hydroxylated (101) face of α-cristobalite SiO2 with 4.9 OH nm⁻² present as single silanols, band of the O-H stretch of weakly hydrogen-bonded OH bonded to Si (the lower in wavenumber of 2 such; 3 modes per cell) at the reacting site before the step O-H* + Hf(OMe)4 → O-Hf(OMe)3* + MeOH, cell covering 1.6 square nanometres by r²SCAN+rVV10 → avg. bond length (stretching bonds) 0.968 Å, axial component of the bond's Cartesian interatomic force constant 47.1 eV/Å², H···O hydrogen bond distance 2.30 Å